Calculated properties

Calculations on Cu2MoO6 [C2/m] with r2SCAN+rVV10 yield a formation enthalpy of -1.26 eV per atom.

With r²SCAN, we obtain for LiNNi [Pmc21] a maximum local moment m_max of 0.83 μB, a volume magnetization μ0M of 0.00 T and an energy of the lowest non-ferromagnetic order relative to the ferromagnetic state of -92.6 meV per magnetic atom.

Calculations on Zr3TiN5 [Cmcm] with r²SCAN yield a magnetic moment of 0.00 Bohr magnetons per atom.

Calculations on HfNb2Fe6Sn3 [Immm] with r²SCAN yield a magnetic moment of 0.00 Bohr magnetons per atom.

With r²SCAN, we obtain for Au2GeTa2 [I4/mmm] a magnetic moment of 0.00 Bohr magnetons per atom.

With r²SCAN, we obtain for AlS3Sr2 [P2/c] a maximum local moment m_max of 0.21 μB, a volume magnetization μ0M of 0.00 T and an energy of the lowest non-ferromagnetic order relative to the ferromagnetic state of -14 meV per magnetic atom.

Calculations on AlFe2O6V [R3] with DFT (HSE06) yield a HSE06 band gap before the G0W0 quasiparticle correction of 2.33 eV.

With r2SCAN+rVV10, we obtain for CuO6Sc2Te [P-1] a computed electronic band gap of 1.08 eV.

Calculations on InMo3S3 [P63/m] with HSE06 with spin-orbit coupling yield a SOC-induced band gap narrowing (HSE06) of 0.00 eV.

With r²SCAN, we obtain for In3N5W [I-42d] a magnetic moment of 0.00 Bohr magnetons per atom.

With r2SCAN+rVV10, we obtain for BeCdSn2As4 [I-42m] a formation enthalpy of -0.21 eV per atom.

With r2SCAN+rVV10, we obtain for Mn3AlAs3 [P42/mnm] a magnetic moment of 0.00 Bohr magnetons per atom.